Computed values

6-layer WS2 slab with layer registry AbA BcB CaC AbA CaC BcB, anions in capitals, sites lettered from the bottom, anions in capitals | r2SCAN+rVV10 (remark: not checked against measurements) | valence band maximum relative to the vacuum above (at Γ) -5.238 eV | share of the valence band maximum on layer 1 from the bottom 1 % | share of the valence band maximum on layer 2 from the bottom 8 % | share of the valence band maximum on layer 3 from the bottom 27 % | share of the valence band maximum on layer 4 from the bottom 40 % | share of the valence band maximum on layer 5 from the bottom 21 %
ZrSSe/GaSe (top/bottom) heterobilayer, AbbA BcA, ZrSSe layer sequence Se-Zr-S from below, sites lettered from the bottom, anions in capitals, strained to a common lattice | optB86b-vdW (remark: not checked against measurements) | valence band maximum relative to the vacuum above -5.899 eV | conduction band minimum relative to the vacuum above -5.277 eV
an antiparallel bilayer of GaSe-type AlS on GaS in AbbA BaaB stacking, sites lettered from the bottom, anions in capitals, strained to a common lattice | rev-vdW-DF2 with spin-orbit coupling (remark: not checked against measurements) | valence band maximum relative to the vacuum above (at 0.20 of the way from Γ to K) -6.174 eV | share of the valence band maximum on layer 1 from the bottom 55 % | share of the valence band maximum on layer 2 from the bottom 45 % | conduction band minimum relative to the vacuum above (at M) -4.329 eV | share of the conduction band minimum on layer 1 from the bottom 11 % | share of the conduction band minimum on layer 2 from the bottom 89 %
NbOI2-structured monolayer ZrOF2, relaxed from a polar start | r2SCAN+rVV10 (remark: not checked against measurements; it has no polar well; another form is lower than the polar one) | valence band maximum relative to the vacuum above (at Γ) -7.240 eV | conduction band minimum relative to the vacuum above (at Γ) -3.237 eV
parallel bilayer of H-WTe2 on ZrS2 in AbC AbA stacking, sites lettered from the bottom, anions in capitals, strained to a common lattice | rev-vdW-DF2 with spin-orbit coupling (remark: not checked against measurements; rough, as the gap is nearly or fully closed) | valence band maximum relative to the vacuum above (at K) -4.680 eV | share of the valence band maximum on layer 1 from the bottom 1 % | share of the valence band maximum on layer 2 from the bottom 99 % | conduction band minimum relative to the vacuum above (at M) -4.914 eV | share of the conduction band minimum on layer 1 from the bottom 95 % | share of the conduction band minimum on layer 2 from the bottom 5 %
α-In2Se3-type monolayer AlGaSe3 (Se-Al-Se-Ga-Se, bottom to top), the polar form is the one with its fourfold metal below, in the reversed form with its fourfold metal above, on the polar form's lattice | HSE06 on r2SCAN+rVV10 geometries (remark: not checked against measurements) | valence band maximum relative to the vacuum above (at 0.24 of the way from Γ to M) -5.338 eV | conduction band minimum relative to the vacuum above (at Γ) -3.308 eV
ZrSe2-supported SnSSe layer (Se-Sn-S bottom to top) in AbC AbC registry, sites lettered from the bottom, anions in capitals, strained to a common lattice | optB86b-vdW (remark: not checked against measurements) | valence band maximum relative to the vacuum above -6.035 eV | conduction band minimum relative to the vacuum above -5.748 eV
a bilayer of GaSe-type Ga2SSe (Se-Ga-Ga-S from the bottom) on HfS2 in AbC BaaB stacking, sites lettered from the bottom, anions in capitals, strained to a common lattice | rev-vdW-DF2 with spin-orbit coupling (remark: not checked against measurements) | valence band maximum relative to the vacuum above (at Γ) -6.203 eV | share of the valence band maximum on layer 1 from the bottom 0.00 % | share of the valence band maximum on layer 2 from the bottom 100 % | conduction band minimum relative to the vacuum above (at M) -5.578 eV | share of the conduction band minimum on layer 1 from the bottom 99 % | share of the conduction band minimum on layer 2 from the bottom 1 %
bilayer of H-MoSTe (S-Mo-Te from the bottom) on H-MoSTe (Te-Mo-S from the bottom) in AbA BaB stacking, sites lettered from the bottom, anions in capitals | r2SCAN+rVV10 (remark: not checked against measurements) | valence band maximum relative to the vacuum above (at Γ) -3.897 eV | share of the valence band maximum on layer 1 from the bottom 50 % | share of the valence band maximum on layer 2 from the bottom 50 % | conduction band minimum relative to the vacuum above (at K) -3.437 eV | share of the conduction band minimum on layer 1 from the bottom 50 % | share of the conduction band minimum on layer 2 from the bottom 50 %
a bilayer of HfSSe (Se-Hf-S from the bottom) on HfSSe (S-Hf-Se from the bottom) in AbC AbC stacking, sites lettered from the bottom, anions in capitals | rev-vdW-DF2 (remark: not checked against measurements) | valence band maximum relative to the vacuum above -5.883 eV | conduction band minimum relative to the vacuum above -5.236 eV
bilayer of boron phosphide on WSSe (S-W-Se from the bottom) in AbA Bc stacking, sites lettered from the bottom, anions in capitals, strained to a common lattice | rev-vdW-DF2 (remark: not checked against measurements) | valence band maximum relative to the vacuum above -5.254 eV | conduction band minimum relative to the vacuum above -4.436 eV
a 6-layer stack of MoS2 in AbA CaC AbA BcB CaC AbA stacking, sites lettered from the bottom, anions in capitals | rev-vdW-DF2 with spin-orbit coupling (remark: not checked against measurements) | valence band maximum relative to the vacuum above (at Γ) -5.618 eV | share of the valence band maximum on layer 1 from the bottom 0.00 % | share of the valence band maximum on layer 2 from the bottom 1 % | share of the valence band maximum on layer 3 from the bottom 7 % | share of the valence band maximum on layer 4 from the bottom 28 % | share of the valence band maximum on layer 5 from the bottom 46 %